First-principles data

Crystal; Space group; Case; Theory; Relative coherence contribution to the lattice thermal conductivity at 300 K (BTE, machine-learned potential) [%]; Fractional four-phonon scattering rate Γ4/Γ_tot of heat-carrying phonons at 300 K from the Boltzmann transport equation (BTE) using an ML interatomic potential [%]; Phonon mean free path at 50% cumulative lattice thermal conductivity at 300 K (BTE, machine-learning potential) [nm]; aa component of the lattice thermal conductivity tensor at 300 K (phonon Boltzmann equation, ML interatomic potential) [W m-1 K-1]; MLIP-BTE κl ∥ b at 300 K [W m-1 K-1]; Lattice thermal conductivity along the c axis at 300 K (BTE, MLIP) [W m-1 K-1]
PbBiMnO4; P21/c; temperature: 300; Boltzmann equation in PET-OMat, on a structure that the potential relaxed and DFT didn't; 29.04; 10.3; 9.3; 0.76; 0.89; 1.36